Computed values

Task: estimate the r2SCAN+rVV10 result for the band of the symmetric Ru-C stretch of CH bonded to two C and Ru (one mode per cell) at the reacting site before the step O-Ru(C5H5)* + HCOOH → O-Ru(O2CH)* + CpH (earlier: RuCp2 binds at O-H and loses Cp as CpH) on Q³ α-cristobalite SiO$_2$(101) surface (4.9 SiOH nm⁻²) (1.6 nm² cell).
Answer: mean bond length ⟨r⟩ of the stretching bonds 2.116 Å and longitudinal Cartesian force constant between the bonded atoms 8.6 eV/Å²